When Zr6MoTe2 (space group P-62m) is calculated with r2SCAN, the plasma energy is 2.74 eV, the root-mean-square Fermi velocity is 2.75 ×10⁵ m/s, the ρλ is 20.6 ×10⁻¹⁶ Ω m², the smallest principal plasma frequency is 1.89 eV, the maximum plasma frequency is 3.93 eV and the ρ × λ (best axis) is 10.7 ×10⁻¹⁶ Ω m².

When Hf5MoZn4 (space group No. 123) is calculated with r2SCAN, the plasma energy is 3.12 eV, the root-mean-square Fermi velocity is 4.03 ×10⁵ m/s, the ρλ is 21.6 ×10⁻¹⁶ Ω m², the smallest principal plasma frequency is 1.78 eV, the maximum plasma frequency is 3.61 eV and the ρ × λ (best axis) is 16.3 ×10⁻¹⁶ Ω m².

When La2MgPd4As3 (space group No. 115) is calculated with r2SCAN, the plasma energy is 2.95 eV, the root-mean-square Fermi velocity is 3.80 ×10⁵ m/s, the ρλ is 23.1 ×10⁻¹⁶ Ω m², the smallest principal plasma frequency is 2.48 eV, the maximum plasma frequency is 3.16 eV and the ρ × λ (best axis) is 20.0 ×10⁻¹⁶ Ω m².

We ran r2SCAN on Mg5PdAu4 (space group No. 123) and found that its plasma energy is 7.83 eV, its root-mean-square Fermi velocity is 12.1 ×10⁵ m/s, its ρλ is 10.1 ×10⁻¹⁶ Ω m², its smallest principal plasma frequency is 7.39 eV, its maximum plasma frequency is 8.04 eV and its ρ × λ (best axis) is 9.41 ×10⁻¹⁶ Ω m².

We ran r2SCAN on Zr6CN5 (space group No. 12) and found that its plasma energy is 6.17 eV, its root-mean-square Fermi velocity is 8.01 ×10⁵ m/s, its ρλ is 10.9 ×10⁻¹⁶ Ω m², its smallest principal plasma frequency is 5.62 eV, its maximum plasma frequency is 6.60 eV and its ρ × λ (best axis) is 9.73 ×10⁻¹⁶ Ω m².

When Ta4Ni2N (space group No. 227) is calculated with r2SCAN, the plasma energy is 2.22 eV, the root-mean-square Fermi velocity is 2.06 ×10⁵ m/s and the ρλ is 22.8 ×10⁻¹⁶ Ω m².

We ran r2SCAN on Ca2LaSiN (space group P4/mmm) and found that its plasma energy is 0.77 eV, its root-mean-square Fermi velocity is 4.80 ×10⁵ m/s, its ρλ is 424 ×10⁻¹⁶ Ω m², its smallest principal plasma frequency is 0.40 eV, its maximum plasma frequency is 0.89 eV and its ρ × λ (best axis) is 323 ×10⁻¹⁶ Ω m².

We ran r2SCAN on Mg8RhPd2 (space group C2/m) and found that its plasma energy is 5.44 eV, its root-mean-square Fermi velocity is 7.54 ×10⁵ m/s, its ρλ is 13.4 ×10⁻¹⁶ Ω m², its smallest principal plasma frequency is 4.77 eV, its maximum plasma frequency is 5.88 eV and its ρ × λ (best axis) is 11.7 ×10⁻¹⁶ Ω m².

We ran r2SCAN on Ba2Pt3AuIn4 (space group No. 115) and found that its plasma energy is 3.97 eV, its root-mean-square Fermi velocity is 5.51 ×10⁵ m/s, its ρλ is 18.5 ×10⁻¹⁶ Ω m², its smallest principal plasma frequency is 3.06 eV, its maximum plasma frequency is 4.35 eV and its ρ × λ (best axis) is 15.0 ×10⁻¹⁶ Ω m².

When Ta2MoMn (space group Fm-3m) is calculated with r2SCAN, the plasma energy is 5.60 eV, the root-mean-square Fermi velocity is 7.05 ×10⁵ m/s, the ρλ is 11.8 ×10⁻¹⁶ Ω m² and the current spin polarization is -44 %.

When RbScAu2Sb2 (space group No. 164) is calculated with r²SCAN+rVV10, the plasma energy is 2.51 eV, the root-mean-square Fermi velocity is 5.15 ×10⁵ m/s, the ρλ is 46.7 ×10⁻¹⁶ Ω m², the smallest principal plasma frequency is 0.37 eV, the maximum plasma frequency is 3.07 eV and the ρ × λ (best axis) is 31.6 ×10⁻¹⁶ Ω m².

When Ca3PdIn3Sn2 (space group No. 189) is calculated with r2SCAN, the plasma energy is 3.32 eV, the root-mean-square Fermi velocity is 6.29 ×10⁵ m/s, the ρλ is 30.2 ×10⁻¹⁶ Ω m², the smallest principal plasma frequency is 3.31 eV, the maximum plasma frequency is 3.34 eV and the ρ × λ (best axis) is 27.5 ×10⁻¹⁶ Ω m².

When Pd6InBi (space group No. 123) is calculated with r2SCAN, the plasma energy is 2.56 eV, the root-mean-square Fermi velocity is 5.36 ×10⁵ m/s, the ρλ is 43.4 ×10⁻¹⁶ Ω m², the smallest principal plasma frequency is 2.46 eV, the maximum plasma frequency is 2.60 eV and the ρ × λ (best axis) is 42.0 ×10⁻¹⁶ Ω m².

When CaAgGa2Al2 (space group P-3m1) is calculated with r2SCAN, the plasma energy is 5.30 eV, the root-mean-square Fermi velocity is 8.56 ×10⁵ m/s, the ρλ is 15.6 ×10⁻¹⁶ Ω m², the smallest principal plasma frequency is 4.83 eV, the maximum plasma frequency is 6.13 eV and the ρ × λ (best axis) is 12.3 ×10⁻¹⁶ Ω m².

We ran r2SCAN on Mg6RhPd5 (space group Cmmm) and found that its plasma energy is 5.33 eV, its root-mean-square Fermi velocity is 7.29 ×10⁵ m/s, its ρλ is 14.9 ×10⁻¹⁶ Ω m², its smallest principal plasma frequency is 4.80 eV, its maximum plasma frequency is 5.62 eV and its ρ × λ (best axis) is 13.8 ×10⁻¹⁶ Ω m².

We ran r2SCAN on ErFe6Ga6 (space group No. 71) and found that its plasma energy is 3.10 eV, its root-mean-square Fermi velocity is 3.70 ×10⁵ m/s, its ρλ is 22.6 ×10⁻¹⁶ Ω m², its smallest principal plasma frequency is 2.50 eV, its maximum plasma frequency is 3.92 eV and its ρ × λ (best axis) is 16.8 ×10⁻¹⁶ Ω m².

When Ca4Hg3Cd (space group R-3m) is calculated with r2SCAN, the plasma energy is 6.06 eV, the root-mean-square Fermi velocity is 8.28 ×10⁵ m/s, the ρλ is 11.6 ×10⁻¹⁶ Ω m², the smallest principal plasma frequency is 5.99 eV, the maximum plasma frequency is 6.09 eV and the ρ × λ (best axis) is 11.5 ×10⁻¹⁶ Ω m².

When Ni3Pt4Si (space group No. 139) is calculated with r2SCAN, the plasma energy is 5.04 eV, the root-mean-square Fermi velocity is 3.47 ×10⁵ m/s, the ρλ is 9.12 ×10⁻¹⁶ Ω m², the smallest principal plasma frequency is 5.01 eV, the maximum plasma frequency is 5.10 eV and the ρ × λ (best axis) is 8.04 ×10⁻¹⁶ Ω m².

We ran r2SCAN on ordered YAu2Ga1.5Al0.5 (space group No. 115) and found that its plasma energy is 5.64 eV, its root-mean-square Fermi velocity is 7.53 ×10⁵ m/s, its ρλ is 12.3 ×10⁻¹⁶ Ω m², its smallest principal plasma frequency is 5.31 eV, its maximum plasma frequency is 5.80 eV and its ρ × λ (best axis) is 11.5 ×10⁻¹⁶ Ω m².

When Co3Pd5 (space group No. 123) is calculated with r2SCAN, the plasma energy is 6.28 eV, the root-mean-square Fermi velocity is 5.12 ×10⁵ m/s, the ρλ is 8.20 ×10⁻¹⁶ Ω m², the smallest principal plasma frequency is 5.54 eV, the maximum plasma frequency is 6.62 eV and the ρ × λ (best axis) is 6.72 ×10⁻¹⁶ Ω m².

We ran r2SCAN on Nb9PdAs7 (space group No. 174) and found that its plasma energy is 1.51 eV, its root-mean-square Fermi velocity is 1.88 ×10⁵ m/s, its ρλ is 43.6 ×10⁻¹⁶ Ω m², its smallest principal plasma frequency is 1.13 eV, its maximum plasma frequency is 2.08 eV and its ρ × λ (best axis) is 23.8 ×10⁻¹⁶ Ω m².

We ran r²SCAN+rVV10 on Y5Se6 (space group No. 12) and found that its plasma energy is 4.13 eV, its root-mean-square Fermi velocity is 6.61 ×10⁵ m/s, its ρλ is 19.8 ×10⁻¹⁶ Ω m², its smallest principal plasma frequency is 3.74 eV, its maximum plasma frequency is 4.60 eV and its ρ × λ (best axis) is 16.3 ×10⁻¹⁶ Ω m².

When Y6InGa2 (space group No. 71) is calculated with r2SCAN, the plasma energy is 1.27 eV, the root-mean-square Fermi velocity is 1.92 ×10⁵ m/s, the ρλ is 62.9 ×10⁻¹⁶ Ω m², the smallest principal plasma frequency is 1.06 eV, the maximum plasma frequency is 1.48 eV and the ρ × λ (best axis) is 44.9 ×10⁻¹⁶ Ω m².

We ran r2SCAN on CrCoAs2 (space group No. 31) and found that its plasma energy is 3.50 eV, its root-mean-square Fermi velocity is 4.30 ×10⁵ m/s, its ρλ is 18.3 ×10⁻¹⁶ Ω m², its smallest principal plasma frequency is 3.02 eV, its maximum plasma frequency is 4.28 eV and its ρ × λ (best axis) is 11.9 ×10⁻¹⁶ Ω m².

When BaSr2Pd (space group No. 52) is calculated with r2SCAN, the plasma energy is 1.29 eV, the root-mean-square Fermi velocity is 2.54 ×10⁵ m/s, the ρλ is 83.1 ×10⁻¹⁶ Ω m², the smallest principal plasma frequency is 1.16 eV, the maximum plasma frequency is 1.46 eV and the ρ × λ (best axis) is 59.4 ×10⁻¹⁶ Ω m².

We ran r2SCAN on LaCo4Ga (space group No. 187) and found that its plasma energy is 3.90 eV, its root-mean-square Fermi velocity is 3.09 ×10⁵ m/s, its ρλ is 12.2 ×10⁻¹⁶ Ω m², its smallest principal plasma frequency is 3.36 eV, its maximum plasma frequency is 4.81 eV and its ρ × λ (best axis) is 10.2 ×10⁻¹⁶ Ω m².

We ran r²SCAN+rVV10 on Ba6AsSe2Br3 (space group No. 12) and found that its plasma energy is 3.17 eV, its root-mean-square Fermi velocity is 6.37 ×10⁵ m/s, its ρλ is 31.8 ×10⁻¹⁶ Ω m², its smallest principal plasma frequency is 3.06 eV, its maximum plasma frequency is 3.25 eV and its ρ × λ (best axis) is 30.8 ×10⁻¹⁶ Ω m².

When La3Sb2Se (space group No. 71) is calculated with r²SCAN+rVV10, the plasma energy is 3.37 eV, the root-mean-square Fermi velocity is 6.48 ×10⁵ m/s, the ρλ is 28.4 ×10⁻¹⁶ Ω m², the smallest principal plasma frequency is 3.23 eV, the maximum plasma frequency is 3.52 eV and the ρ × λ (best axis) is 26.6 ×10⁻¹⁶ Ω m².

We ran r2SCAN on CaLa3Rh8 (space group No. 160) and found that its plasma energy is 3.67 eV, its root-mean-square Fermi velocity is 4.11 ×10⁵ m/s, its ρλ is 15.9 ×10⁻¹⁶ Ω m², its smallest principal plasma frequency is 3.40 eV, its maximum plasma frequency is 3.80 eV and its ρ × λ (best axis) is 15.0 ×10⁻¹⁶ Ω m².

When Y4Si2C (space group C2/m) is calculated with r2SCAN, the plasma energy is 2.15 eV, the root-mean-square Fermi velocity is 3.43 ×10⁵ m/s, the ρλ is 38.9 ×10⁻¹⁶ Ω m², the smallest principal plasma frequency is 1.49 eV, the maximum plasma frequency is 2.78 eV and the ρ × λ (best axis) is 25.0 ×10⁻¹⁶ Ω m².

When Ba2CaCu3O6 (space group P4/mmm) is calculated with r²SCAN+U, the plasma energy is 2.09 eV, the root-mean-square Fermi velocity is 2.50 ×10⁵ m/s, the ρλ is 32.9 ×10⁻¹⁶ Ω m², the smallest principal plasma frequency is 0.17 eV, the maximum plasma frequency is 2.55 eV and the ρ × λ (best axis) is 22.0 ×10⁻¹⁶ Ω m².

We ran r2SCAN on LaCu4Ga6 (space group No. 187) and found that its plasma energy is 4.92 eV, its root-mean-square Fermi velocity is 6.65 ×10⁵ m/s, its ρλ is 15.0 ×10⁻¹⁶ Ω m², its smallest principal plasma frequency is 4.59 eV, its maximum plasma frequency is 5.52 eV and its ρ × λ (best axis) is 12.5 ×10⁻¹⁶ Ω m².